compound & symmetry & theory & result \\
\hline
Ba4TiP4 & P-43n & r2SCAN+rVV10 & average on-site IFC (Ba) 59 N/m; average on-site IFC (Ti) 224 N/m; average on-site IFC (P) 91 N/m \\
orthorhombic CsSm$_{2}$CuSe$_{4}$ & Cmcm, No. 63 & r2SCAN+rVV10 & average on-site IFC (Cs) 47 N/m; average on-site IFC (Sm) 109 N/m; average on-site IFC (Cu) 54 N/m; average on-site IFC (Se) 99 N/m \\
orthorhombic Cu$_{2}$NiO$_{3}$ & Pmmn, No. 59 & r2SCAN+U & average on-site IFC (Cu) 213 N/m; average on-site IFC (Ni) 191 N/m; average on-site IFC (O) 174 N/m \\
orthorhombic MgP$_{6}$N$_{12}$H$_{4}$ & Cmce, No. 64 & DFT (r2SCAN) & average on-site IFC (Mg) 97 N/m; average on-site IFC (P) 810 N/m; average on-site IFC (N) 515 N/m; average on-site IFC (H) 250 N/m \\
orthorhombic silicon monosulfide & Cmc2$_{1}$, No. 36 & r2SCAN+rVV10 & average on-site IFC (Si) 271 N/m; average on-site IFC (S) 167 N/m \\
beta-bismuth arsenate & - & DFT (r2SCAN) & average on-site IFC (Bi) 142 N/m; average on-site IFC (As) 705 N/m; average on-site IFC (O) 230 N/m \\
rhombohedral potassium iodate & R3c, No. 161 & DFT (r2SCAN) & average on-site IFC (K) 28 N/m; average on-site IFC (I) 643 N/m; average on-site IFC (O) 198 N/m \\
cubic Ru$_4$CeP$_{12}$ & Im-3 & DFT (r2SCAN) & average on-site IFC (Ce) 74 N/m; average on-site IFC (Ru) 323 N/m; average on-site IFC (P) 212 N/m \\
BiAsO3 & P21/c & DFT (r2SCAN) & average on-site IFC (Bi) 182 N/m; average on-site IFC (As) 428 N/m; average on-site IFC (O) 189 N/m \\
orthorhombic thorium diselenide & Pnma, No. 62 & r2SCAN+rVV10 & average on-site IFC (Th) 138 N/m; average on-site IFC (Se) 103 N/m \\
triclinic bismuth nickelate & - & r2SCAN+U & average on-site IFC (Bi) 273 N/m; average on-site IFC (Ni) 196 N/m; average on-site IFC (O) 160 N/m \\
triclinic iron(II) hydrazinium sulfate & P$\bar{1}$, No. 2 & r2SCAN+U+rVV10 & average on-site IFC (Fe) 166 N/m; average on-site IFC (N) 896 N/m; average on-site IFC (H) 265 N/m; average on-site IFC (S) 1215 N/m; average on-site IFC (O) 350 N/m \\
orthorhombic Ba$_{3}$SiS$_{5}$ & Pnma, No. 62 & r2SCAN+rVV10 & average on-site IFC (Ba) 68 N/m; average on-site IFC (Si) 330 N/m; average on-site IFC (S) 118 N/m \\
tetragonal Fe$_2$CeSi$_2$ & I4/mmm & DFT (r2SCAN) & average on-site IFC (Ce) 145 N/m; average on-site IFC (Fe) 131 N/m; average on-site IFC (Si) 160 N/m \\
rhombohedral LiSr$_{3}$NbO$_{6}$ & R$\bar{3}$c, No. 167 & DFT (r2SCAN) & average on-site IFC (Li) 32 N/m; average on-site IFC (Sr) 129 N/m; average on-site IFC (Nb) 469 N/m; average on-site IFC (O) 155 N/m \\
dolomite-type SrSn(BO$_{3}$)$_{2}$ & R$\bar{3}$, No. 148 & DFT (r2SCAN) & average on-site IFC (Sr) 109 N/m; average on-site IFC (Sn) 446 N/m; average on-site IFC (B) 620 N/m; average on-site IFC (O) 335 N/m \\
orthorhombic potassium tetrahydridozincate & Pnma, No. 62 & DFT (r2SCAN) & average on-site IFC (K) 29 N/m; average on-site IFC (Zn) 177 N/m; average on-site IFC (H) 60 N/m \\
CH8BeF4LiNO & #14 & r2SCAN+rVV10 & average on-site IFC (F) 138 N/m \\
triclinic CaV(BO$_{3}$)$_{2}$ & P$\bar{1}$, No. 2 & r2SCAN+U & average on-site IFC (Ca) 114 N/m; average on-site IFC (V) 386 N/m; average on-site IFC (B) 591 N/m; average on-site IFC (O) 324 N/m \\
rhombohedral MgFeO$_{3}$ & R$\bar{3}$, No. 148 & r2SCAN+U & average on-site IFC (Mg) 155 N/m; average on-site IFC (Fe) 352 N/m; average on-site IFC (O) 194 N/m \\
Ca2HfS4 & Cmmm & DFT (r2SCAN) & average on-site IFC (Ca) 94 N/m; average on-site IFC (Hf) 170 N/m; average on-site IFC (S) 115 N/m \\
rhombohedral SrCo(SeO$_{4}$)$_{2}$ & R$\bar{3}$, No. 148 & r2SCAN+U & average on-site IFC (Sr) 49 N/m; average on-site IFC (Co) 164 N/m; average on-site IFC (Se) 937 N/m; average on-site IFC (O) 260 N/m \\
orthorhombic Ba$_{2}$MgSnS$_{5}$ & Cmc2$_{1}$, No. 36 & r2SCAN+rVV10 & average on-site IFC (Ba) 81 N/m; average on-site IFC (Mg) 77 N/m; average on-site IFC (Sn) 220 N/m; average on-site IFC (S) 100 N/m \\
monoclinic Sr$_{2}$BiInO$_{6}$ & P2$_{1}$/c, No. 14 & DFT (r2SCAN) & average on-site IFC (Sr) 111 N/m; average on-site IFC (Bi) 469 N/m; average on-site IFC (In) 255 N/m; average on-site IFC (O) 152 N/m \\
monoclinic SrCuP$_{2}$O$_{7}$ & P2$_{1}$/c, No. 14 & DFT (r2SCAN) & average on-site IFC (Sr) 102 N/m; average on-site IFC (Cu) 201 N/m; average on-site IFC (P) 1003 N/m; average on-site IFC (O) 356 N/m \\
BaCu2SnSeS3 & P1 & r2SCAN+rVV10 & average on-site IFC (Ba) 65 N/m; average on-site IFC (Cu) 75 N/m; average on-site IFC (Sn) 210 N/m; average on-site IFC (Se) 114 N/m; average on-site IFC (S) 128 N/m \\
monoclinic CuMg$_{2}$O$_{3}$ & C2/m, No. 12 & DFT (r2SCAN) & average on-site IFC (Cu) 191 N/m; average on-site IFC (Mg) 182 N/m; average on-site IFC (O) 183 N/m \\
orthorhombic Zn$_{2}$BeO$_{3}$ & Imm2, No. 44 & DFT (r2SCAN) & average on-site IFC (Zn) 194 N/m; average on-site IFC (Be) 209 N/m; average on-site IFC (O) 241 N/m \\
tetragonal Ca$_{4}$GeSe$_{5}$ & I4, No. 79 & r2SCAN+rVV10 & average on-site IFC (Ca) 80 N/m; average on-site IFC (Ge) 58 N/m; average on-site IFC (Se) 83 N/m \\
trigonal MnSn$_{2}$I$_{6}$ & P$\bar{3}$1m, No. 162 & r2SCAN+U+rVV10 & average on-site IFC (Mn) 46 N/m; average on-site IFC (Sn) 55 N/m; average on-site IFC (I) 44 N/m \\
orthorhombic Li$_{4}$Ba$_{3}$As$_{4}$ & Immm, No. 71 & DFT (r2SCAN) & average on-site IFC (Li) 33 N/m; average on-site IFC (Ba) 72 N/m; average on-site IFC (As) 77 N/m \\
orthorhombic Al$_{5}$O$_{3}$N$_{3}$ & Pmm2, No. 25 & DFT (r2SCAN) & average on-site IFC (Al) 390 N/m; average on-site IFC (O) 299 N/m; average on-site IFC (N) 356 N/m \\